PBE+D3(BJ) predicts that a 2D sheet of ordered Mg₀.₅Zn₀.₅Br₂ (space group P2/m, #10) (1 layer) has an electron affinity of 3.6 eV.

DFT (PBEsol) gives the (11-20) surface of Si2CGe (space group P3m1) (7.0 Å film) an electron affinity of 4.9 eV.